Task: estimate the MACE-MPA-0+D3(BJ) (machine-learned potential) result for UO2Br (Cmcm, no. 63) (+1.6% uniaxial deformation along [100]).
Answer: strain energy 5.274 meV/atom and axial stress under uniaxial loading (tensile positive) 5.073 GPa

Task: estimate the PET-OMat-S (machine-learned potential) result for PrVOSe2 (C2/m, no. 12) (-1% biaxial strain parallel to (001)).
Answer: strain energy 2.096 meV/atom and ⟨σ∥⟩ (tension positive) -1.736 GPa

Q: What does r²SCAN+D3(BJ) give for Sr2CdGeN (P2_1/m, no. 11) (-3% biaxial strain parallel to (001)) (remark: doubtful)?
A: The strain energy is 15.39 meV/atom.

Task: estimate the DFT-r2SCAN result for Co2Ag2Ir3 (Cm, no. 8) (-0.8% biaxial strain parallel to (001)) (remark: doubtful).
Answer: strain energy 1.380 meV/atom and ⟨σ∥⟩ (tension positive) -2.159 GPa

Q: What does DFT-PBEsol give for Cs3RbOI2 (Immm, no. 71) (+1% biaxial strain parallel to (001))?
A: The strain energy is 0.651 meV/atom and the ⟨σ∥⟩ (tension positive) is 0.247 GPa.

Task: estimate the PET-MAD-S 1.6 (machine-learned potential) result for Zr2AuGa3 (R-3m, no. 166) (+1.2% biaxial strain parallel to (11-20)).
Answer: strain energy 4.185 meV/atom and ⟨σ∥⟩ (tension positive) 3.182 GPa

Q: What does DFT-r2SCAN give for Ag2ZnSiSe2Te2 (C2, no. 5) (-1% uniaxial deformation along [100])?
A: The strain energy is 0.358 meV/atom and the axial stress under uniaxial loading (tensile positive) is -0.416 GPa.

Q: What does rVV10 give for C12H16Cl2AuN4O2 (P-1, no. 2) (+1.6% biaxial strain parallel to (001))?
A: The strain energy is 0.356 meV/atom and the ⟨σ∥⟩ (tension positive) is 0.339 GPa.

Q: What does DFT-PBEsol give for ordered Ga0.75Al0.25P0.625Sb0.375 (R3m, no. 160) (-0.8% biaxial strain parallel to (11-20))?
A: The strain energy is 1.431 meV/atom and the ⟨σ∥⟩ (tension positive) is -1.102 GPa.

Q: What does MACE-MPA-0 (machine-learned potential) give for Co5Ir (P4/mmm, no. 123) (-1% biaxial strain parallel to (001))?
A: The strain energy is 2.086 meV/atom and the ⟨σ∥⟩ (tension positive) is -2.996 GPa.

Q: What does PET-OMAD-S (machine-learned potential) give for La2Al2Pb3Ge (P3m1, no. 156) (+1.6% uniaxial deformation along [11-20])?
A: The strain energy is 0.373 meV/atom and the axial stress under uniaxial loading (tensile positive) is 0.331 GPa.

Q: What does DFT-r2SCAN give for ordered GaTe0.5Se0.5 (Ima2, no. 46) ((001) biaxial strain, ε∥ = +3%, ε⊥ = 0)?
A: The strain energy is 13.19 meV/atom and the ⟨σ∥⟩ (tension positive) is 1.904 GPa.

Q: What does MACE-MPA-0 (machine-learned potential) give for dolomite-type Mg0.5Cd0.5CO3 (R-3, no. 148) (-4.5% uniaxial deformation along [11-20])?
A: The strain energy is 10.39 meV/atom and the axial stress under uniaxial loading (tensile positive) is -6.826 GPa.

Q: What does MACE-MPA-0 (machine-learned potential) give for Gd2C (R-3m, no. 166) (-2% uniaxial deformation along [0001])?
A: The strain energy is 1.676 meV/atom and the axial stress under uniaxial loading (tensile positive) is -1.161 GPa.

Task: estimate the PET-OMAD-S (machine-learned potential) result for Sc3AlN4 (P2/m) (-0.75% biaxial strain in the (100) plane).
Answer: strain energy 1.847 meV/atom and ⟨σ∥⟩ (tension positive) -3.722 GPa

Q: What does MACE-MPA-0 (machine-learned potential) give for ordered K0.5Rb2.5AgBr2 (C2/m, no. 12) (-2.25% uniaxial deformation along [100])?
A: The strain energy is 0.676 meV/atom and the axial stress under uniaxial loading (tensile positive) is -0.213 GPa.

Q: What does MEAM (force field) give for FeCoMn (Pnma, no. 62) (under uniaxial strain of +2% in the [010] direction, other dimensions fixed)?
A: The strain energy is 4.141 meV/atom and the axial stress under uniaxial loading (tensile positive) is 5.546 GPa.

Q: What does DFT-r2SCAN give for FeSeO (P2_1/c, no. 14) (-1.2% biaxial strain parallel to (100))?
A: The strain energy is 4.544 meV/atom and the ⟨σ∥⟩ (tension positive) is -5.017 GPa.

Q: What does PET-OMat-S (machine-learned potential) give for CrPt5 (P4/mmm) (+1% biaxial strain in the (001) plane)?
A: The strain energy is 2.218 meV/atom and the ⟨σ∥⟩ (tension positive) is 2.290 GPa.

Q: What does DFT-r2SCAN give for V3Ru2 (P4/mmm, no. 123) (+2% biaxial strain parallel to (110)) (remark: doubtful)?
A: The strain energy is 12.59 meV/atom.

Q: What does DFT (LDA) give for ordered Mg0.5Hg0.5S (Cm, no. 8) ((001) biaxial strain, ε∥ = +2%, ε⊥ = 0)?
A: The strain energy is 8.096 meV/atom and the ⟨σ∥⟩ (tension positive) is 2.643 GPa.

Q: What does r²SCAN+rVV10 give for YGaI2Cl2 (P-1, no. 2) (+2% biaxial strain parallel to (001))?
A: The strain energy is 1.721 meV/atom and the ⟨σ∥⟩ (tension positive) is 0.412 GPa.

Q: What does DFT-PBEsol give for Cu2SiSe3 (P21/c) (-1.5% biaxial strain in the (001) plane)?
A: The strain energy is 2.398 meV/atom and the ⟨σ∥⟩ (tension positive) is -1.234 GPa.

Q: What does PET-MAD-S 1.6 (machine-learned potential) give for W3GaC2 (P6_3/mmc, no. 194) ((0001) biaxial strain, ε∥ = -2.4%, ε⊥ = 0)?
A: The strain energy is 22.38 meV/atom and the ⟨σ∥⟩ (tension positive) is -12.38 GPa.